With r²SCAN with HSE06 band edges, we obtain for a crystalline TiV/ZrO2 gate stack, with 2 interfacial O atoms per nm² (remark: a learned potential made the glass; doubtful) a p-type Schottky barrier height of 4.161 eV.
Calculations on RuSi(100) [P2_13] deposited on SiO2(001) [I-42d] with r²SCAN+rVV10 yield a minimum interfacial distance of 1.73 Å and an interfacial dipole energy of -1.65 eV.